First-principles data

formula	space group	functional	result
monoclinic SrCaCoN₂	#12	r²SCAN	net magnetization 0.00 μB/atom
trigonal ThZnAs₂	#156	r²SCAN	average volume per atom 26.0 Å^3/atom